{"compound": "orthorhombic Sr₃AgHBrF₃", "space_group": "#59", "method": "r²SCAN", "density [g/cm³]": 4.68, "energy above competing phases [meV/atom]": 51, "cohesive energy [eV/atom]": 4.27}
{"compound": "tetragonal Ag₂Hg₂AsI₂Br", "space_group": "#115", "method": "r²SCAN", "density [g/cm³]": 6.32, "energy above competing phases [meV/atom]": 61, "cohesive energy [eV/atom]": 1.91}
{"compound": "hexagonal LiScMo₃O₈", "space_group": "#186", "experiment": "LiScMo3O8 (P3m1): density = 5.51 g/cm³ (powder)", "method": "r²SCAN+U", "density [g/cm³]": 5.38, "energy above competing phases [meV/atom]": 87}
{"compound": "tetragonal K₂In₂BiAs", "space_group": "#99", "method": "r²SCAN+rVV10", "density [g/cm³]": 4.81, "energy above competing phases [meV/atom]": 121, "cohesive energy [eV/atom]": 2.50, "states at Fermi level [per eV per atom]": 0.29}
{"compound": "triclinic K₃Pb₅ThF₁₇", "space_group": "#1", "method": "r²SCAN", "density [g/cm³]": 6.67, "energy above competing phases [meV/atom]": 24, "cohesive energy [eV/atom]": 4.47}
{"compound": "tetragonal SrCa₂Co₃N₃", "space_group": "#131", "method": "r²SCAN", "density [g/cm³]": 4.59, "energy above competing phases [meV/atom]": 2, "cohesive energy [eV/atom]": 4.50}
{"compound": "rhombohedral Cu₃TaTe₃S", "space_group": "#160", "method": "r²SCAN+rVV10", "density [g/cm³]": 6.70, "energy above competing phases [meV/atom]": 18, "cohesive energy [eV/atom]": 4.31}
{"compound": "triclinic FeAlV₂O₈", "space_group": "#2", "method": "r²SCAN+U", "density [g/cm³]": 3.88, "energy above competing phases [meV/atom]": 33}
{"compound": "hexagonal AgZn₃", "space_group": "#187", "method": "r²SCAN", "density [g/cm³]": 8.42, "energy above competing phases [meV/atom]": 19, "cohesive energy [eV/atom]": 1.84, "states at Fermi level [per eV per atom]": 0.23}
{"compound": "tetragonal ZrNbCu", "space_group": "#129", "method": "r²SCAN", "density [g/cm³]": 7.84, "energy above competing phases [meV/atom]": 33, "cohesive energy [eV/atom]": 5.40, "states at Fermi level [per eV per atom]": 0.84}
{"compound": "tetragonal Sr₂TiTaO₆", "space_group": "#87", "method": "r²SCAN", "density [g/cm³]": 6.63, "energy above competing phases [meV/atom]": -1, "cohesive energy [eV/atom]": 6.67, "states at Fermi level [per eV per atom]": 0.23}
{"compound": "triclinic HfZr₂TiO₈", "space_group": "#2", "method": "r²SCAN", "density [g/cm³]": 6.94, "energy above competing phases [meV/atom]": 50, "cohesive energy [eV/atom]": 7.37}
{"compound": "tetragonal TlYTe₄", "space_group": "#124", "method": "r²SCAN+rVV10", "density [g/cm³]": 6.89, "energy above competing phases [meV/atom]": -10, "cohesive energy [eV/atom]": 3.62}
{"compound": "TlIn3S3", "space_group": "Pnnm", "method": "r²SCAN", "density [g/cm³]": 5.78, "energy above competing phases [meV/atom]": -22, "cohesive energy [eV/atom]": 3.23}
{"compound": "Ge5O6", "space_group": "F-43m", "method": "r²SCAN", "density [g/cm³]": 3.22, "cohesive energy [eV/atom]": 4.61}
{"compound": "rhombohedral NaIn₃Cl₄", "space_group": "#160", "method": "r²SCAN+rVV10", "density [g/cm³]": 3.86, "energy above competing phases [meV/atom]": 74, "cohesive energy [eV/atom]": 3.01}
{"compound": "monoclinic V₂BrClF₄", "space_group": "#10", "method": "r²SCAN+U+rVV10", "density [g/cm³]": 3.48, "energy above competing phases [meV/atom]": 35}
{"compound": "orthorhombic (NO₂)BiF₆", "space_group": "#65", "method": "r²SCAN+rVV10", "density [g/cm³]": 4.52, "energy above competing phases [meV/atom]": -55, "cohesive energy [eV/atom]": 3.32}
{"compound": "tetragonal K₂Cd₂Te₃", "space_group": "#92", "method": "r²SCAN+rVV10", "density [g/cm³]": 4.62, "energy above competing phases [meV/atom]": 29, "cohesive energy [eV/atom]": 2.57}
{"compound": "tetragonal Pd₄Zn₂As", "space_group": "#123", "method": "r²SCAN", "density [g/cm³]": 9.83, "energy above competing phases [meV/atom]": 51, "cohesive energy [eV/atom]": 3.62, "states at Fermi level [per eV per atom]": 0.31}
{"compound": "monoclinic CaNd₂YSc₄Te₈", "space_group": "#12", "system": "nonmagnetic calculation", "method": "r²SCAN", "density [g/cm³]": 5.93, "states at Fermi level [per eV per atom]": 0.673}
{"compound": "orthorhombic ScIrS₃", "space_group": "#62", "method": "r²SCAN", "density [g/cm³]": 6.38, "energy above competing phases [meV/atom]": 139, "cohesive energy [eV/atom]": 5.22}
{"compound": "orthorhombic YGeSi", "space_group": "#63", "method": "rev-vdW-DF2", "density [g/cm³]": 5.09, "energy above competing phases [meV/atom]": 42, "states at Fermi level [per eV per atom]": 0.43}
{"compound": "orthorhombic LiInSb₂", "space_group": "#29", "method": "r²SCAN+rVV10", "density [g/cm³]": 5.35, "energy above competing phases [meV/atom]": 111, "cohesive energy [eV/atom]": 2.69}